Simulation summary

rhombohedral O3Y2 (space group R-3c, rhombohedral) was studied in r²SCAN, where its magnetic moment equals 0.00 μB per atom. Within r2SCAN+rVV10, rhombohedral Ge4SeSnTe4 (space group R3m, rhombohedral) is found to have a magnetic moment of 0.00 μB per atom. Within r²SCAN, tetragonal CdMg4Se5 (space group I-4, tetragonal) is found to have a magnetic moment of 0.00 μB per atom. Within HSE06, kesterite Ag2SnTe4Zn is found to have a magnetic moment of 0.00 μB per atom. orthorhombic Ca3Ni4Si4 (space group Immm, orthorhombic) was studied in r²SCAN, where its magnetic moment equals 0.00 μB per atom. Within r²SCAN, tetragonal CuGaSe4Sn (space group I-4, tetragonal) is found to have a magnetic moment of 0.00 μB per atom. Within r²SCAN, hexagonal NSn3Zr5 (space group P6_3/mcm, hexagonal) is found to have a magnetic moment of 0.00 μB per atom. hexagonal Ga2Pd3Sr (space group P6/mmm, hexagonal) was studied in r²SCAN, where its magnetic moment equals 0.00 μB per atom.